N at the Σ5 (210)[001] symmetric tilt grain boundary in fcc Cu, interstitial, 1.17 solute atoms per nm² by r2SCAN + Landauer transport (remark: this method missed its lab check on pure metals' clean boundaries) -> ΔRA relative to the clean boundary 0.188 fΩ m², ASR (area-specific resistance) 0.330 fΩ m², average reflection probability R 27.6 %, conductance per area from the Landauer formula 0.8374 ×10¹⁵ S/m²
bcc Mo Σ5 (310)[001] symmetrical tilt grain boundary containing P, interstitial, 3.19 solute atoms per nm² by PBEsol + Landauer transport (remark: the same calculation in r2SCAN missed its lab check on pure metals' clean boundaries; the solute changed the boundary's structure; may not be converged) -> ΔRA relative to the clean boundary 0.136 fΩ m², ASR (area-specific resistance) 0.774 fΩ m², average reflection probability R 49.5 %, conductance per area from the Landauer formula 0.6400 ×10¹⁵ S/m²
H at a (112̄3)[11̄00] STGB in hcp Ru, interstitial, 3.63 solute atoms per nm² by r2SCAN + Landauer transport (remark: this method missed its lab check on pure metals' clean boundaries; the solute changed the boundary's structure; may not be converged) -> ΔRA relative to the clean boundary -0.051 fΩ m², ASR (area-specific resistance) 0.598 fΩ m², average reflection probability R 51.0 %, conductance per area from the Landauer formula 0.8530 ×10¹⁵ S/m²
interstitial F at the Σ3 (111)[1-10] symmetric tilt grain boundary in CsCl-type RuAl, 1.62 solute atoms per nm² by PBEsol + Landauer transport (remark: the same calculation in r2SCAN missed its lab check on pure metals' clean boundaries; may not be converged) -> ΔRA relative to the clean boundary -0.21 fΩ m², ASR (area-specific resistance) 1.29 fΩ m², average reflection probability R 64.0 %, conductance per area from the Landauer formula 0.4979 ×10¹⁵ S/m²